Simulation summary

Formula & Space group & Method & ΔH_f [eV per atom] \\
\hline
Rb3CePu2Se6 & C2/m & r2SCAN+rVV10 & -1.89 \\
RbLiZrSe3 & P21/m & r2SCAN+rVV10 & -1.57 \\